Simulation summary

## clean Ru(0001) surface versus an a-HfO2 surface with 6.7 OH groups per nm², initial uptake of HfCl4 after the inhibitor butylphosphonic acid (100 Pa; a full layer wherever it stays), precursor at 10 Pa
transition-state theory on optB88-vdW//r2SCAN+rVV10 (no better than guessing on published processes) results
remark: r2SCAN+rVV10 missed its lab check on sticking probabilities; first steps on ideal surfaces, not a film's selectivity; one patch of a glass that a learned potential made; this approach missed its lab check on selectivity; uptake on HfO2 may be too high; uptake on Ru(0001) is rough
log10 of the uptake rate on Ru(0001) over that on HfO2 (150 °C): -18.9
log10 of the uptake rate on Ru(0001) over that on HfO2 (250 °C): -15.7